{"formula": "surface reaction CH3CH2OH_ads → CH3CH2O_ads + H_ads on Mo(110) with 1.8 × 10¹⁴ cm⁻² of preadsorbed CH2CHCHCH2", "case": "1.12 nm² cell", "xc": "rev-vdW-DF2", "remark": "this method missed its lab check on clean surfaces' barriers; the layer has a lower arrangement that the search missed; any barrier to entering the layer is left out", "Ea,app (from the gas-phase reactant) [eV]": -0.57}
{"formula": "surface reaction CH3CH2OH_ads → CH2CH2OH_ads + H_ads on Ru(0001) with 2.9 × 10¹⁴ cm⁻² of preadsorbed PF3", "case": "1.02 nm² cell", "xc": "rev-vdW-DF2", "remark": "this method missed its lab check on clean surfaces' barriers; any barrier to entering the layer is left out", "Ea,app (from the gas-phase reactant) [eV]": -0.40}